Simulation summary

## SrAu2SiSSe3 (P1)
AM05 results
calculated VBM–CBM gap: 0.87 eV

## TaGe$_2$ (tantalum digermanide) (I4/mmm, #139)
HISS+SOC results
calculated VBM–CBM gap: 0.00 eV
measured: TaGe2 (phase not stated): band gap 0 eV (metallic, no gap)

## MgCd$_2$ZnSe$_4$ (P-42m, #111)
DFT-HSE06 results
calculated VBM–CBM gap: 2.14 eV

## rhombohedral KNbO3 (R3m), +0.8% biaxial strain in the (11-20) plane
AM05 results
calculated VBM–CBM gap: 2.01 eV

## Hg8S6TeSe (Pm)
DFT-HSE06 results
calculated VBM–CBM gap: 0.25 eV

## CaLiZrIn (F-43m, #216)
HSE12s+SOC results
calculated VBM–CBM gap: 0.00 eV

## Cs$_2$NaInBr$_3$Cl$_3$ (Fmm2, #42)
DFT (LDA) results
calculated VBM–CBM gap: 2.07 eV

## Sn$_4$S$_6$TeSe (Pm, #6)
HSE06+D3(BJ) results
remark: doubtful
calculated VBM–CBM gap: 0.34 eV

## InAlTe$_3$ (P2$_1$/m, #11)
HSE06+D3 results
calculated VBM–CBM gap: 1.14 eV

## ZnHfO$_3$ (R3c, #161)
mBEEF results
calculated VBM–CBM gap: 4.40 eV

## Sn$_2$GeSi (P-4m2, #115)
DFT-HSE06 results
calculated VBM–CBM gap: 0.58 eV

## PtSi$_4$C$_4$Sn (P3m1, #156), +1.5% biaxial strain in the (11-20) plane, other dimensions held
DFT-HSE06 results
calculated VBM–CBM gap: 0.00 eV

## orthorhombic lanthanum indate (Pnma, #62)
AM05 results
calculated VBM–CBM gap: 2.88 eV

## Hg$_2$Cd$_2$S$_3$Se (P3m1, #156)
WC results
calculated VBM–CBM gap: 0.00 eV

## CaAlGaPo$_4$ (I222, #23)
HISS results
calculated VBM–CBM gap: 0.93 eV

## Ag$_2$RhO$_2$F (P-3m1, #164)
DFT-HSE06 results
calculated VBM–CBM gap: 0.95 eV